When an O vacancy with added 2 H (charge 0; 1.3 Å into the amorphous Al2O3 from the interface; nearest its centre are H at 0.8 Å, H at 1.2 Å and Al at 1.5 Å) in a stack of amorphous SiO2 with an amorphous Al2O3 overlayer is calculated with PBEsol on HSE06 geometries (remark: atoms' shifts narrowly missed their lab check; one small model of the interface), the initial-state Al 2p binding-energy shift caused by the defect (one atom 1.5 Å from the defect's centre) is 0.22 eV, the initial-state Al 2p binding-energy shift caused by the defect (one atom 1.6 Å from the defect's centre) is 0.13 eV, the initial-state O 1s binding-energy shift caused by the defect (one atom 2.0 Å from the defect's centre) is 1.23 eV, the initial-state O 1s binding-energy shift caused by the defect (one atom 2.4 Å from the defect's centre) is -0.06 eV, the initial-state Al 2p binding-energy shift caused by the defect (one atom 2.5 Å from the defect's centre, the lower in value of 2 sorts there) is -0.18 eV and the initial-state Al 2p binding-energy shift caused by the defect (one atom 2.5 Å from the defect's centre, the higher in value of 2 sorts there) is -0.02 eV. We ran PBEsol on HSE06 geometries on an O vacancy with added F (charge +1; 1.8 Å into the amorphous Al2O3 from the interface; nearest its centre are F at 0.0 Å, Al at 1.8 Å and Al at 1.9 Å) in a stack of amorphous In3GaZn2O8 with an amorphous Al2O3 overlayer (remark: atoms' shifts narrowly missed their lab check; one small model of the interface; includes a wider rearrangement of the stack) and found that its initial-state Al 2p binding-energy shift caused by the defect (one atom 1.8 Å from the defect's centre) is 0.71 eV, its initial-state Al 2p binding-energy shift caused by the defect (one atom 1.9 Å from the defect's centre) is 0.68 eV, its initial-state O 1s binding-energy shift caused by the defect (one atom 2.5 Å from the defect's centre) is 0.53 eV, its initial-state Ga 2p binding-energy shift caused by the defect (one atom 2.5 Å from the defect's centre) is 0.29 eV, its initial-state O 1s binding-energy shift caused by the defect (one atom 2.6 Å from the defect's centre) is 0.26 eV and its initial-state O 1s binding-energy shift caused by the defect (one atom 2.7 Å from the defect's centre, the lower in value of 2 sorts there) is 0.37 eV.